DFT results

We ran rMS-RPBEl on orthorhombic YScAl2O6 (Pmn21, orthorhombic) (remark: doubtful: it includes the strain energy of another functional's geometry) and found that its E_mix (ref. ScAlO3 and YAlO3, both Pnma) is 11.63 meV/atom.